Task: estimate the r²SCAN+D3(BJ) result for 2H-WSe2 (+2.25% (0001) biaxial strain).
Answer: lowest zone-center optical phonon frequency (negative if imaginary) 21.77 cm^-1

Q: What does r²SCAN give for BaIn2O4 (Fd-3m) (at 1.5 gigapascals)?
A: The lowest zone-center optical phonon frequency (negative if imaginary) is 98.47 cm^-1, the ε∞ (isotropic average) is 4.011, the long-wavelength refractive index n∞ averaged over polarisation directions is 2.003 and the extraordinary minus ordinary refractive index is 0.000.

Task: estimate the r²SCAN result for LiSi2As3 (Imm2).
Answer: lowest zone-center optical phonon frequency (negative if imaginary) 61.85 cm^-1

Q: What does r²SCAN give for Ge7C3 (Imm2)?
A: The lowest zone-center optical phonon frequency (negative if imaginary) is 65.95 cm^-1.

Q: What does GGA-PBEsol give for RuNiAgAl2 (I4mm)?
A: The lowest zone-center optical phonon frequency (negative if imaginary) is 109.7 cm^-1, the basal-plane ρe-ph at 300 K is 9.164 micro-ohm cm, the c-axis resistivity due to electron-phonon scattering at 300 K is 11.26 micro-ohm cm, the λ is 0.203 and the 300 K electron mean free path is 12.89 nm.

Task: estimate the SevenNet-0 (machine-learned potential) result for BaSrCa2Sb2O (I4mm).
Answer: lowest zone-center optical phonon frequency (negative if imaginary) 53.09 cm^-1

Q: What does r²SCAN give for ordered Sr0.5Ca0.5O (I41/amd) (-1.5% uniaxial deformation along [110])?
A: The lowest zone-center optical phonon frequency (negative if imaginary) is 139.1 cm^-1, the ε∞ (isotropic average) is 3.530 and the long-wavelength refractive index n∞ averaged over polarisation directions is 1.879.

Task: estimate the r²SCAN result for Ti4TaRh3 (P4/mmm) (at the lattice parameters of Ti4TaCu3).
Answer: lowest zone-center optical phonon frequency (negative if imaginary) 54.98 cm^-1

Task: estimate the PET-MAD-S 1.6+D3(BJ) (machine-learned potential) result for YHBrI (P63mc).
Answer: lowest zone-center optical phonon frequency (negative if imaginary) 18.33 cm^-1

Task: estimate the PET-MAD-S 1.6 (machine-learned potential) result for PdSnF6 (R-3) ((0001) biaxial strain, ε∥ = +1.5%, ε⊥ = 0).
Answer: lowest zone-center optical phonon frequency (negative if imaginary) -66.95 cm^-1

Q: What does SevenNet-l3i5 (machine-learned potential) give for TiPt5 (Cmmm)?
A: The lowest zone-center optical phonon frequency (negative if imaginary) is 79.20 cm^-1.

Task: estimate the r²SCAN result for zinc blende BeTe (applied [110]–[001] shear of +6.75%).
Answer: lowest zone-center optical phonon frequency (negative if imaginary) 429.4 cm^-1, ε∞ (isotropic average) 6.917 and long-wavelength refractive index n∞ averaged over polarisation directions 2.630
Measurements on unstrained BeTe (F-43m) find a refractive index of 2.65 (at 589 nm). Measurements on unstrained BeTe (zinc blende, F-43m) find an electronic permittivity of 7 (298 K, infrared reflection).